Simulation summary

Q: What does PBE give for willemite-II trisilicon tetranitride?
A: The total-energy difference E − E_P31c is 91.16 meV atom⁻¹.